First-principles data

Calculations on calcium hexafluoroarsenate (space group I4̄2d, No. 122) with r2SCAN yield an average QTAIM atomic volume of Ca of 11.5 Å^3, an average QTAIM atomic volume of As of 5.0 Å^3 and an average QTAIM atomic volume of F of 15.1 Å^3.